With DFT-r2SCAN, we obtain for Li13Cr3Mn2Si10HF10 (001) (P4mm, no. 99) a surface energy σ of 0.28 J/m².
With Boltzmann equation in r²SCAN+U, we obtain for perovskite LuCrO3 (temperature: 300) a r2SCAN+U average phonon linewidth-to-frequency ratio at room temperature of 1.5 % and a coherence fraction κC/κL at room temperature (r2SCAN+U, BTE) of 4.05 %.
With r²SCAN+U, we obtain for TiNbO4 (Pc, no. 7) a magnetization M of 0.00 Bohr magnetons per atom.
With DFT-r2SCAN, we obtain for Zn2ZrTiN4 (Pc) a modulus of rigidity of 78 GPa and an elastic modulus of 205 GPa.
With DFT-r2SCAN, we obtain for CsHgGaSe3 (C2/c, no. 15) a modulus of rigidity of 12 GPa and an elastic modulus of 32 GPa.
With r²SCAN+rVV10, we obtain for the (041) surface of Cd5P2I4 (C222) a surface energy σ of 0.39 J/m².
With r²SCAN+rVV10, we obtain for IrPSe (P213) an E_f of -0.75 eV per atom.
With DFT-r2SCAN, we obtain for AgCuB2Se4 (P222_1, no. 17) an E_f of -0.13 eV per atom.
Calculations on LiSiBO4 (I-4) with DFT-r2SCAN yield a modulus of rigidity of 77 GPa and an elastic modulus of 184 GPa.
Calculations on PaOs3B (100) (Pm-3m, no. 221) with r²SCAN+rVV10 yield a surface energy σ of 3.08 J/m².
With DFT-HSE06, we obtain for SiC (Pbca, no. 61) a calculated band gap of 3.55 eV. Experimentally, SiC (4H, P63mc) has a band gap of 3.26 eV (300 K).
With DFT-r2SCAN, we obtain for Y4ZnS3 (Pm-3m, no. 221) (spin-orbit: if heavy) an electrical resistivity of a square nanowire 8 nm wide at room temperature (r2SCAN, with any SOC correction) of 75.7 uOhm cm.